Compound	Space group	System	Theory	Remark	Result
NaLiB2C2	Pmm2	-	DFT-HSE06	-	Voigt–Reuss–Hill shear modulus 106.6 GPa; Hill Young's modulus E_H 258.9 GPa; NaBC–LiBC mixing energy (P-6m2 endmembers as reference) 38.24 meV per atom; ν_VRH 0.215; polycrystalline longitudinal sound velocity 11.03 km/s; v_t (polycrystal) 6.649 km/s
orthorhombic WMo₇N₄	Pmm2	V_Mo⁰ (site 4 of 7), 24-site supercell, all Δμ = 0 relative to the elemental phases	SevenNet-l3i5 (machine-learned potential)	-	formation energy 1.06 eV
orthorhombic BiGaO₃	Pmc2₁	Ge_Bi, sublattice concentration 1/6	DFT (LDA)	doubtful: it includes the strain energy of another functional's geometry	substitution energy 1.32 eV
YAu2Ga2	I4/mmm	(100) surface, 6.0 Å film	DFT-r2SCAN	-	work function 4.01 eV
Mg4ScSe5	I4/mmm	(001) surface, 13.7 Å film	DFT-HSE06	doubtful: it includes the strain energy of another functional's geometry	specific surface energy 0.35 J m-2
monoclinic RuCu₅	C2/m	-	DFT-PBEsol	-	formation energy 0.14 eV per atom
trigonal Ni₃Cu₂Ga	P-3m1	-	DFT-r2SCAN	-	density of states within about 0.4 eV of the Fermi energy 0.473 states/eV per atom
rhombohedral tin(IV) selenide	R-3m	freestanding sheet, 5-layer slab	r2SCAN+D3(BJ)	-	cleaving energy 0.29 J m-2
cubic Zr₄Co₇Ge₆	Im-3m	Al_Co (6-fold site), sublattice concentration 1/14	DFT-PBEsol	-	density of states within about 0.4 eV of the Fermi energy 0.655 states/eV per atom
orthorhombic Cs₂TlSb(100) slab	Imm2	9.2-Å-thick slab	WC	-	computed smallest direct gap 0.795 eV
ZrTeS₄	-	freestanding sheet	DFT-HSE06	-	ionization potential (IP) 6.45 eV
BaZn2InSn	P4/nmm	(100) surface, 9.3 Å film	PET-OMAD-S (machine-learned potential)	-	specific surface energy 0.68 J m-2
hexagonal Mg₁₄CrGa	P-6m2	V_Mg⁰ (next to 2 Ga and 10 Mg), calculated in a cell of 32 atoms	HSE03	-	density of states within about 0.4 eV of the Fermi energy 0.355 states/eV per atom; degree of spin polarisation around E_F -5.58 %; largest on-site spin moment 4.334 μB
tetragonal VNi	P4/nmm	Vac_Ni⁰, calculated in a cell of 32 atoms	DFT (LDA)	-	density of states within about 0.4 eV of the Fermi energy 1.018 states/eV per atom
NaCl-type lanthanum monotelluride	-	-	PET-MAD-S 1.6 (machine-learned potential)	-	elastic constant C11 142.1 GPa; elastic constant C12 17.78 GPa; elastic constant C44 -0.47 GPa
Sr2UCu2S5	C2/m	neutral Sr vacancy, 30-atom cell	CAM-B3LYP	doubtful	computed largest spacing between adjacent energy levels near the Fermi level 3.009 eV; computed occupied-unoccupied gap 3.009 eV
Ag6Al	R-3	-	r2SCAN+SOC	-	density of states within about 0.2 eV of the Fermi energy 0.292 states/eV per atom
orthorhombic V₅InB₂	Immm	-	DFT-r2SCAN	-	density of states within about 0.4 eV of the Fermi energy 0.551 states/eV per atom; Voigt–Reuss–Hill shear modulus 74.79 GPa; Hill Young's modulus E_H 196.5 GPa; ν_VRH 0.314; polycrystalline longitudinal sound velocity 6.600 km/s; v_t (polycrystal) 3.438 km/s
tetragonal Nb₄RhPt₃(110) slab	P4/mmm	9.9-Å-thick slab	DFT-PBEsol	-	work function 4.45 eV
Sr2N2Cl	C2/c	neutral N vacancy, 30-atom cell, from the pure elements	PET-OMat-S (machine-learned potential)	-	formation energy 0.50 eV
CdO	-	(101) film, about 10 Å thick, with Zn for the outermost Cd	HLE17	-	EA 5.26 eV
Ti3TaIn2	P4/mmm	(110) surface, 9.3 Å film	DFT-r2SCAN	-	density of states within about 0.2 eV of the Fermi energy 1.344 states/eV per atom
orthorhombic Ca₂Rh₄AlSi₃	C222	-	DFT-r2SCAN	-	density of states within about 0.4 eV of the Fermi energy 0.421 states/eV per atom
HfTi3Zn4	P4/mmm	neutral Hf-on-Ti antisite (site 1 of 2), 32-atom cell	DFT-HSE06	-	computed occupied-unoccupied gap 0.000 eV